First-principles data

Crystal & Symmetry & Case & Method & Remark & Result \\
\hline
HfO$_{2}$ & - & O recoil, monoclinic baddeleyite structure, axes a < b < c, β = 99°, bonded to 3 Hf, 192-atom cell at 0 K, kicked about 3° off the line of one of its bonds, towards that neighbour, 3° from pointing at a bonded neighbour, 68° from the c axis, on a line that passes 0.1 Å from the Hf atom 2.0 Å ahead, one trajectory after a recoil of 35.7 eV & r2SCAN molecular dynamics & the pseudopotentials are a few % off in the closest collision & potential energy over the perfect crystal's (at 311.65 fs) 14.79 eV; potential energy over the perfect crystal's (at 469.15 fs) 11.58 eV; potential energy over the perfect crystal's (at 701.64 fs) 8.85 eV \\
Al$_{2}$O$_{3}$ & - & O recoil, corundum structure, bonded to 4 Al, 190-atom cell at 0 K, kicked along [0.96 -1 0.04 0.74], 29° from pointing at a bonded neighbour, on a line that passes 0.8 Å from the O atom 2.6 Å ahead, one trajectory after a recoil of 46.9 eV & r2SCAN molecular dynamics & - & potential energy over the perfect crystal's (at 28.35 fs) 28.17 eV; potential energy over the perfect crystal's (at 42.49 fs) 32.57 eV; potential energy over the perfect crystal's (at 63.22 fs) 33.50 eV; potential energy over the perfect crystal's (at 92.59 fs) 27.01 eV; potential energy over the perfect crystal's (at 139.61 fs) 25.88 eV; potential energy over the perfect crystal's (at 211.01 fs) 24.00 eV \\
GaAs & F-43m & recoiling As atom, bonded to 4 Ga, 144-atom cell at 0 K, kicked along [-0.08 -1 -0.75], 33° from pointing at a bonded neighbour, on a line that passes 0.6 Å from the As atom 4.0 Å ahead, one trajectory after a recoil of 24.8 eV & r2SCAN molecular dynamics & - & potential energy over the perfect crystal's (at 674.97 fs) 15.79 eV; potential energy over the perfect crystal's (at 1012.47 fs) 14.22 eV \\
hexagonal SiC & No. 186 & Si recoil, 4H polytype, on one of the polytype's inequivalent sites, bonded to 4 C, 192-atom cell at 0 K, kicked about 3° off the line of one of its bonds, towards that neighbour, 3° from pointing at a bonded neighbour, 109° from the c axis, on a line that passes 0.1 Å from the C atom 1.9 Å ahead, one trajectory after a recoil of 22.6 eV & r²SCAN & not checked against measurements & potential energy over the perfect crystal's (at the trajectory's highest frame) 18.17 eV \\